Computed values

clean TiN(100) surface, reaction Co(CO)3(NO) → Co(CO)3* + NO*, surface cell area 1.16 nm²
functional: r2SCAN+rVV10
remark: the saddle may be that of another motion
Co–N separation at the saddle point for the bond that breaks: 3.37 Å
lower bound on the imaginary frequency of the transition state: 47 cm-1

amorphous Si3N4 with 4.3 NH2 and 4.3 NH per nm², reaction CCTBA → Co2(CO)5(C6H10)* + CO (CCTBA = dicobalt hexacarbonyl tert-butylacetylene), 1.16 nm² cell
functional: r2SCAN+rVV10
remark: one patch of a glass that a learned potential made; the reference surface relaxed to a lower form; the slab has a lower form
Co–N separation at the saddle point for the bond that forms: 3.04 Å
Co–C separation at the saddle point for the bond that breaks: 2.81 Å
lower bound on the imaginary frequency of the transition state: 101 cm-1
ZPE correction to the transition-state energy, relative to the separated reactants: -0.06 eV